Simulation summary

1. NH₂-functionalized (101) face of α-cristobalite SiO₂ (4.9 groups/nm²), band of the free N-H stretch of weakly hydrogen-bonded NH2 bonded to Hf and Si (one mode per cell) at the reacting site after the step N-H* + Hf(NEtMe)4 → N-Hf(NEtMe)3* + HNEtMe, lateral cell size 1.6 nm²: PBEsol (remark: not checked against measurements; one of several forms of this termination; the product may have lower forms; rough, from few k-points) total in-plane IR intensity per cell (both components added) 76 km/mol
2. Si(100)-(2×1), with one H on each dimer atom, band of the symmetric C-H stretch of CH3 bonded to N (one mode per cell) at the reacting site after the step Si-H* + Hf(NEtMe)4 → Si-NEtMe* + HfH(NEtMe)3, 1.2 nm² cell: rev-vdW-DF2 (remark: not checked against measurements; the product may have lower forms) IR intensity per cell with the field normal to the surface 14 km/mol